Computed values

layered Li2MnO3 [C2/m], +0.75% uniaxial strain along [100] by PBEsol (remark: not the ground state) => total magnetic moment per atom 0.50 μB per atom
MnFeNi6 [P4/mmm], (100)-plane biaxial strain: +1.5% by PW91 => total magnetic moment per atom 1.24 μB per atom
Sr2Ni2O5 [P4/mmm] by LAK => total magnetic moment per atom 0.37 μB per atom
WTi3O8 [C222] by PBEsol => total magnetic moment per atom 0.10 μB per atom
Y2FeAlO6 [Fm-3m], keeping the La2FeAlO6 lattice by TPSS => total magnetic moment per atom 0.50 μB per atom
PbCrO3 [Pm-3m] by PBEsol+U (remark: not the ground state) => total magnetic moment per atom 0.40 μB per atom
CrAl3O6 [R3], at 6 GPa by HSE06 => total magnetic moment per atom 0.30 μB per atom
K2Mn2O3 [P21/c] by PBE+U => total magnetic moment per atom 0.00 μB per atom
Fe3CoPt3Ni5 [Pmm2], +1% biaxial strain in the (001) plane by PW91 => total magnetic moment per atom 1.21 μB per atom
La4PdCoO8 [C2/m] by r²SCAN => total magnetic moment per atom 0.20 μB per atom
L12-ordered PtFe3 by r²SCAN => total magnetic moment per atom 2.32 μB per atom [measured: saturation moment per atom = 2.24 μB (Cu3Au type, 0 K, ordered state)]
Mo3Fe3In2 [R-3m] by PBEsol => total magnetic moment per atom 0.55 μB per atom
rhombohedral BiFeO3 [R3c], (0001)-plane biaxial strain: -1.5% by PBEsol => total magnetic moment per atom 0.00 μB per atom [measured: BiFeO3 (perovskite): saturation moment per atom = 0.01 μB (in a saturating field, 5 K, weak ferromagnetism of canted antiferromagnet, epitaxial film, SQUID magnetometry)]
Mn2SbO5 [P-1] by r²SCAN => total magnetic moment per atom 0.87 μB per atom
NaBaFeO3 [Cmce] by PBE+U => total magnetic moment per atom 0.00 μB per atom
Ti2CrN3 [P-3m1], +4.5% shear strain between [1-100] and [0001] by SCAN => total magnetic moment per atom 0.43 μB per atom